DFT results

[r²SCAN+rVV10] tetragonal AlTiN2 (space group P4/nmm, tetragonal): frequency of the highest optical mode at q = 0 neglecting LO–TO splitting = 737 1/cm